{"compound": "the reaction Mo(N(CH3)2)4(g) → Mo(s) + 2 HN(CH3)2(g) + 2 CH3NCH2(g)", "method": "r2SCAN+rVV10//rev-vdW-DF2", "remark": "this method missed its lab check, putting depositions too far uphill", "electronic reaction energy [eV]": 0.97, "reaction free energy with each gas at 1 bar (200 °C) [eV]": -1.43, "reaction free energy with each gas at 1 bar (300 °C) [eV]": -1.90, "reaction free energy with each gas at 1 bar (400 °C) [eV]": -2.36}
{"compound": "reaction Ru(C6H6)(chd)(g) + 24 N2O(g) → Ru(s) + 12 CO2(g) + 7 H2(g) + 24 N2(g)", "system": "chd: 1,3-cyclohexadiene", "method": "optB88-vdW//rev-vdW-DF2", "remark": "this method missed its lab check, putting depositions too far uphill", "electronic reaction energy [eV]": -57.20, "reaction free energy with each gas at 1 bar (200 °C) [eV]": -71.63, "reaction free energy with each gas at 1 bar (300 °C) [eV]": -74.17, "reaction free energy with each gas at 1 bar (400 °C) [eV]": -76.76}